Compound; System; Method; Remark; Largest change in carbon-carbon bond length on adsorption [angstrom]
NiCp2 adsorbed on bare C54-TiSi2(001); non-dissociative adsorption, θ = 0.64 nm⁻²; r²SCAN+rVV10; "partly dissociated, with a bond stretched by over 18%; the thin slab distorts; the surface is metastable, as it has a lower form; a bond of the surface opens"; -0.015